DFT results

[WC] CaGaSiH in #156, on the lattice of CaGaGeH: calculated band gap = 0.17 eV
[B3PW91] Ge₅Si₃ in #160: calculated band gap = 1.53 eV